Calculated properties

crystal, symmetry, case, functional, remark, result
Zr3In, P63/mmc, -, LDA (VWN), -, DOS within ~0.2 eV of E_F 0.996 states/eV per atom
TiVS3Se, "Cm, no. 8", -, optB86b-vdW, -, DOS within ~0.2 eV of E_F 0.533 states/eV per atom; spin polarization ratio near the Fermi energy 56.57 %; largest local spin magnetic moment μ_spin 0.898 Bohr magnetons
W2Ru3Al3, "P-6m2, no. 187", -, GGA-PBEsol, doubtful, DOS within ~0.2 eV of E_F 0.645 states/eV per atom
GeSi7C2, "R3m, no. 160", -, SG4, -, DOS within ~0.2 eV of E_F 0.136 states/eV per atom
Sr2Al3Zn, "R-3m, no. 166", -, HSE06, -, DOS within ~0.2 eV of E_F 0.477 states/eV per atom
Ag5Cu, P4/mmm, -, HSE06, -, DOS within ~0.2 eV of E_F 0.236 states/eV per atom
Ni2GaAl, "P4/mmm, no. 123", -, GGA-PBEsol, -, DOS within ~0.2 eV of E_F 0.429 states/eV per atom; ⟨v_F⟩ 6.927 10⁵ m/s; Drude plasma energy ħω_p averaged over directions 7.178 eV; intraband plasma energy for polarisation parallel to the basal plane 7.319 eV; c-axis unscreened plasma energy 6.887 eV; direction-averaged ρλ 7.268 10⁻¹⁶ Ω m²
La2Ag2O5, C2/m, -, rev-vdW-DF2, -, DOS within ~0.2 eV of E_F 0.282 states/eV per atom
RuW2C2N, "Amm2, no. 38", -, SOGGA, -, DOS within ~0.2 eV of E_F 0.293 states/eV per atom
B19 VPt, "Pmma, no. 51", uniaxial strain ε = +1.6% along [010], GGA-PBEsol, -, DOS within ~0.2 eV of E_F 0.975 states/eV per atom; ⟨v_F⟩ 3.115 10⁵ m/s; energy relative to the unstrained structure 5.212 meV per atom; uniaxial tensile stress (negative in compression) 7.389 GPa
TiLi2, "P6/mmm, no. 191", -, r²SCAN, -, DOS within ~0.2 eV of E_F 0.820 states/eV per atom; ⟨v_F⟩ 3.407 10⁵ m/s; Drude plasma energy ħω_p averaged over directions 4.298 eV; intraband plasma energy for polarisation parallel to the basal plane 3.200 eV; c-axis unscreened plasma energy 5.910 eV; direction-averaged ρλ 10.80 10⁻¹⁶ Ω m²
InZn, "I41/amd, no. 141", -, SOGGA, -, DOS within ~0.2 eV of E_F 0.337 states/eV per atom; ⟨v_F⟩ 15.80 10⁵ m/s
ZrAuCu2, "Pmm2, no. 25", fixed ZrAuAg2 cell, HSEsol+SOC, -, DOS within ~0.2 eV of E_F 0.535 states/eV per atom; ⟨v_F⟩ 5.016 10⁵ m/s
TaNb2W3, "P4/mmm, no. 123", -, GGA-PBEsol, -, DOS within ~0.2 eV of E_F 0.670 states/eV per atom
Y3Al, "Pm-3m, no. 221", -, OFR2, -, DOS within ~0.2 eV of E_F 1.206 states/eV per atom; ⟨v_F⟩ 2.998 10⁵ m/s
Zr4PtAg, P4/mmm, -, optB86b-vdW, -, DOS within ~0.2 eV of E_F 0.554 states/eV per atom